Computed values

When perovskite SrTiO3 with 6 Pb for Sr in 8 formula units (one quasi-random cell, stress-free, space group P4mm, pseudocubic axes a ≤ b ≤ c) is calculated with LDA (remark: the same calculation in r2SCAN+rVV10 missed its lab check; the cell is polar, so this may be a frozen ferroelectric's response; omits the quantum motion that keeps real SrTiO3 non-polar), the soft phonon frequency for polarization along a is 53 1/cm, the frequency of the soft mode polarized along b is 53 1/cm, the c-axis soft-mode frequency is 96 1/cm, the ratio of the soft-mode dielectric strength to the ionic permittivity along a is 0.23, the soft-mode fraction of the ionic dielectric constant along b is 0.23 and the soft-mode fraction of the ionic dielectric constant along c is 0.12.
When perovskite KNbO3 ((110) film at -2% biaxial strain, space group Amm2, pseudocubic axes a ≤ b) is calculated with PBEsol (remark: the same calculation in r2SCAN+rVV10 missed its lab check; the cell is polar, so this may be a frozen ferroelectric's response; r2SCAN+rVV10 missed a lab check of how strain shifts anatase's soft mode), the soft phonon frequency for polarization along a is 230 1/cm, the frequency of the soft mode polarized along b is 230 1/cm, the c-axis soft-mode frequency is 113 1/cm, the ratio of the soft-mode dielectric strength to the ionic permittivity along a is 0.32, the soft-mode fraction of the ionic dielectric constant along b is 0.32 and the soft-mode fraction of the ionic dielectric constant along c is 0.95.
We ran LDA on Na/Ta co-doped CaTiO$_3$ perovskite (1 Na replacing Ca and 1 Ta replacing Ti per 8 f.u.) (one quasi-random cell, stress-free, space group P1, pseudocubic axes a ≤ b ≤ c) (remark: the same calculation in r2SCAN+rVV10 missed its lab check; the perovskite cell's tilts and polarity may come from its cation order; the cell is polar, so this may be a frozen ferroelectric's response) and found that its soft phonon frequency for polarization along a is 85 1/cm, its frequency of the soft mode polarized along b is 62 1/cm, its c-axis soft-mode frequency is 133 1/cm, its ratio of the soft-mode dielectric strength to the ionic permittivity along a is 0.11, its soft-mode fraction of the ionic dielectric constant along b is 0.51 and its soft-mode fraction of the ionic dielectric constant along c is 0.16.
When Ruddlesden-Popper-type Ba$_4$Ti$_3$O$_{10}$ ((001) film at 0% biaxial strain, space group Fmm2, the ideal Ruddlesden-Popper cell's axes a ≤ b) is calculated with r2SCAN+rVV10 (remark: this method missed its lab check; the cell is polar, so this may be a frozen ferroelectric's response; r2SCAN+rVV10 missed a lab check of how strain shifts anatase's soft mode), the soft phonon frequency for polarization along a is 168 1/cm, the frequency of the soft mode polarized along b is 168 1/cm, the c-axis soft-mode frequency is 119 1/cm, the ratio of the soft-mode dielectric strength to the ionic permittivity along a is 0.40, the soft-mode fraction of the ionic dielectric constant along b is 0.40 and the soft-mode fraction of the ionic dielectric constant along c is 0.17.